Task: estimate the DFT-PBEsol result for Ce3 Co2 La1 N2 Ni2 (Fmmm, No. 69).
Answer: density 7.968 g/cm^3, mean NN distance 2.295 Å, a 7.111 Å, b-axis lattice constant 9.700 Å, cell parameter along the c axis 9.940 Å and average distance between La and its 2 nearest neighbours 2.565 Å

Task: estimate the DFT (r2SCAN) result for Al5 As1 N2 P1 Sb1 (Cm, No. 8).
Answer: density 3.884 g/cm^3, mean NN distance 2.119 Å, a 20.51 Å, b-axis lattice constant 3.387 Å, cell parameter along the c axis 4.945 Å and cell angle beta (conventional cell) 103.6 degrees

Q: What does DFT (r2SCAN) give for MoTaAs3 (C2/m)?
A: The density is 9.038 g/cm^3, the mean NN distance is 2.526 Å, the a is 13.88 Å, the b-axis lattice constant is 3.312 Å, the cell parameter along the c axis is 10.01 Å and the cell angle beta (conventional cell) is 126.8 degrees.

Task: estimate the DFT (r2SCAN) result for Al2InSb3 (Cmc21).
Answer: density 4.729 g/cm^3, mean NN distance 2.699 Å, a 13.32 Å, b-axis lattice constant 7.692 Å, cell parameter along the c axis 7.321 Å and average distance between In and its 4 nearest neighbours 2.836 Å

Q: What does DFT-PBEsol give for S2 Se1 Te1 Zn4 (I4̄, No. 82)?
A: The density is 5.046 g/cm^3, the mean NN distance is 2.378 Å, the a is 5.602 Å, the cell parameter along the c axis is 11.16 Å, the average distance between Se and its 4 nearest neighbours is 2.456 Å and the average distance between S and its 4 nearest neighbours is 2.336 Å.

Task: estimate the DFT (r2SCAN) result for Ni2 Pb1 Sn3 Zn1 (Cm, No. 8).
Answer: density 8.809 g/cm^3, mean NN distance 2.603 Å, a 17.56 Å, b-axis lattice constant 4.316 Å, cell parameter along the c axis 7.500 Å and cell angle beta (conventional cell) 98.21 degrees

Q: What does DFT (r2SCAN) give for Ga8 Ge1 O4 Si3 (C2, No. 5)?
A: The density is 4.840 g/cm^3, the mean NN distance is 2.149 Å, the a is 7.126 Å, the b-axis lattice constant is 10.52 Å, the cell parameter along the c axis is 7.129 Å and the cell angle beta (conventional cell) is 90.14 degrees.

Task: estimate the DFT-PBEsol result for Ba1 Ge1 Si1 (Amm2, No. 38).
Answer: density 5.046 g/cm^3, mean NN distance 2.803 Å, average distance between Si and its 3 nearest neighbours 2.488 Å and average distance between Ge and its 3 nearest neighbours 2.488 Å

Q: What does DFT-PBEsol give for Ag1 Cu4 Ga2 Li1 S8 (Amm2, No. 38)?
A: The density is 4.296 g/cm^3, the mean NN distance is 2.265 Å, the a is 7.577 Å, the b-axis lattice constant is 7.584 Å, the cell parameter along the c axis is 10.29 Å and the average distance between Ag and its 4 nearest neighbours is 2.430 Å.

Task: estimate the DFT (r2SCAN) result for Ge5 Si1 W3 (C2, No. 5).
Answer: density 11.77 g/cm^3, mean NN distance 2.616 Å, a 4.763 Å, b-axis lattice constant 8.274 Å, cell parameter along the c axis 6.753 Å and cell angle beta (conventional cell) 90.26 degrees

Q: What does DFT-PBEsol give for Au2 Cu2 Ni5 (Immm, No. 71)?
A: The density is 12.43 g/cm^3, the mean NN distance is 2.485 Å, the a is 3.602 Å, the b-axis lattice constant is 7.729 Å, the cell parameter along the c axis is 7.819 Å and the average distance between Cu and its 12 nearest neighbours is 2.599 Å.

Q: What does DFT (r2SCAN) give for Mo1 Rh1 Ti3 W1 (I4/mmm, No. 139)?
A: The density is 9.430 g/cm^3, the mean NN distance is 2.715 Å, the a is 4.421 Å, the cell parameter along the c axis is 18.96 Å, the average distance between Mo and its 8 nearest neighbours is 2.720 Å and the average distance between W and its 8 nearest neighbours is 2.720 Å.

Task: estimate the DFT-PBEsol result for Cr1 Mn1 Ti2 Zr2 (Cmcm, No. 63).
Answer: density 6.611 g/cm^3, mean NN distance 2.574 Å, a 5.544 Å, b-axis lattice constant 8.333 Å, cell parameter along the c axis 8.375 Å and average distance between Mn and its 12 nearest neighbours 2.805 Å

Q: What does DFT (r2SCAN) give for Cu16 Rh4 Ta3 Ti1 (P4̄3m, No. 215)?
A: The density is 11.10 g/cm^3, the mean NN distance is 2.495 Å, the a is 6.710 Å, the average distance between Ta and its 16 nearest neighbours is 2.812 Å and the average distance between Ti and its 16 nearest neighbours is 2.817 Å.

Task: estimate the DFT (r2SCAN) result for Ru3Pt5Al8 (Pm-3m).
Answer: density 11.25 g/cm^3, mean NN distance 2.610 Å, a 6.042 Å, average distance between Ru and its 8 nearest neighbours 2.612 Å and average distance between Pt and its 8 nearest neighbours 2.619 Å

Q: What does hybrid DFT (HSE06) give for F16 Ge1 Si1 Sr4 (C2/m, No. 12)?
A: The density is 3.875 g/cm^3, the mean NN distance is 1.981 Å, the a is 11.08 Å, the b-axis lattice constant is 7.468 Å, the cell parameter along the c axis is 9.367 Å and the cell angle beta (conventional cell) is 123.4 degrees.

Q: What does hybrid DFT (HSE06) give for In2AlGa2As4Sb (Cm)?
A: The density is 5.180 g/cm^3, the mean NN distance is 2.508 Å, the a is 21.83 Å, the b-axis lattice constant is 4.197 Å, the cell parameter along the c axis is 5.943 Å and the cell angle beta (conventional cell) is 105.8 degrees.

Task: estimate the DFT (r2SCAN) result for Hf1 In4 O12 Sn2 (P1, No. 1).
Answer: density 7.642 g/cm^3, mean NN distance 2.073 Å, a 6.200 Å, b-axis lattice constant 6.238 Å, cell parameter along the c axis 6.278 Å and average distance between Sn and its 6 nearest neighbours 2.087 Å

Q: What does DFT (r2SCAN) give for Na2MoCl4F2 (C2/m)?
A: The density is 2.916 g/cm^3, the mean NN distance is 2.226 Å, the a is 5.788 Å, the b-axis lattice constant is 11.65 Å, the cell parameter along the c axis is 5.567 Å and the cell angle beta (conventional cell) is 102.7 degrees.